DD-PBE0 + transition-state theory with r2SCAN prefactors gives interstitial H in amorphous InGaZnO4 (168-atom sample no. 2) (remark: a learned potential made the glass; the activation energy is too high, to judge by measurements) a log10(D [cm²/s]) (q = +1, T = 100 °C) of -16.5, a log10(D [cm²/s]) (q = +1, T = 200 °C) of -13.4, a log10(D [cm²/s]) (q = +1, T = 300 °C) of -11.4 and a log10(D [cm²/s]) (q = +1, T = 400 °C) of -10.0.